Q: What does MGGAC give for wurtsalt ZrZnN2?
A: The theoretical energy band gap is 2.7 eV.

Q: What does HSE12s+SOC give for intermetallic Pt3Rh (space group No. 221) (at 2 GPa)?
A: The theoretical energy band gap is 0.0 eV.